MgS [P42/mnm], P substituting for S, 1 in 16 / HSE06 / unit cell dimension a: 6.832 Å / c-axis lattice parameter: 4.079 Å / average of the 4 shortest interatomic distances from the doping site: 2.552 Å / volume change per atom: 0.729 %